Computed values

- the gas-phase protolysis TaH3Cp2 + HBr → TaH2Cp2Br + H2: ωB97X-D3(BJ) d(Ta–Br) of the new bond in the first product 2.66 Å, Mayer bond order of the first product's new tantalum–bromine bond 0.82, Ta Hirshfeld charge (first product) 0.33 e, distance between the two newly bonded H atoms in the second product 0.76 Å, Mayer bond order between the two newly bonded H atoms of the second product 1.00
- TaSi2 [P6_222], free-standing (0001) slab, 0.87 nm thick,, 4 atomic layers thick, [11-20] transport direction, T = 300 K: PBEsol + non-self-consistent spin-orbit coupling on rescaled r2SCAN geometries (remark: not checked against measurements) ballistic conductance per unit width at E − E_F = -0.2 eV 6.17 G₀/nm, ballistic conductance per unit width at E − E_F = -0.1 eV 6.12 G₀/nm, ballistic conductance per unit width at E − E_F = +0.1 eV 6.36 G₀/nm, ballistic conductance per unit width at E − E_F = +0.2 eV 6.39 G₀/nm
- ZrB2 [P6/mmm], Bi_B: DFT (r2SCAN) partial charge on bismuth from Bader analysis -0.79 e, Bi site moment, m(Bi) 0 Bohr magnetons, V_rel 23.1 Å3, minimum Bi-B distance 2.17 Å, minimum Bi-Zr distance 2.71 Å
- amorphous GaZnO_x (Ga/Zn = 2/1), O atom (bonded to 1 Ga and 2 Zn; 3.97 Å from the defect) at interstitial H (charge +1; as a hydroxyl; nearest metals Ga at 2.3 Å, Ga at 2.4 Å, Ga at 2.6 Å, Zn at 2.6 Å and Zn at 3.0 Å): LAK on r2SCAN geometries (remark: such values missed their lab check; a learned potential made the glass) electric quadrupole coupling constant C_Q of the O-17 nucleus 4.62 MHz
- luzonite Ga3AlAs4 [P-43m], P on Ga's site, an ordered alloy: r2SCAN with HSE06 band edges highest stable charge state 2 e
- individual H atom on the (111) surface of Pd: transition-state theory on RPBE with PBEsol's prefactor (remark: the same calculation in r2SCAN+rVV10 missed its lab check on barriers; the slab's magnetism may be an artefact) per-path rate constant for hopping in the lowest-barrier direction at 25 °C 4e+10 s⁻¹, per-path rate constant for hopping in the lowest-barrier direction at 100 °C 1.3e+11 s⁻¹, per-path rate constant for hopping in the lowest-barrier direction at 250 °C 5.2e+11 s⁻¹
- AlN, Hf_Al–H_i pair, charge -1, spin 1/2, about C1 symmetry, nucleus: Al with 4 N at 1.88 to 1.95 Å, 3.01 Å from the atom with the most spin: DD-PBE0 on HSE06 geometries (remark: the isotropic part lacks core polarization) ²⁷Al Fermi contact coupling A_iso 2.43 MHz, b(²⁷Al) = (A_∥ − A_iso)/2 9.10 MHz
- C3≡Si• dangling bond near the Al2O3/4H-SiC(0001) interface, 0.8 Å into the 4H-SiC from interface 1, the Si face, (0001), of 4H-SiC against Al2O3, total charge 0, reaction: Si• + NH3 → Si-NH2 + H: DFT (r2SCAN) (remark: one path at one site in one model; an end point may not be fully relaxed; more than one step, with one saddle converged; not checked against measurements) apparent activation energy relative to the separated neutral dangling bond and gas-phase NH3 0.81 eV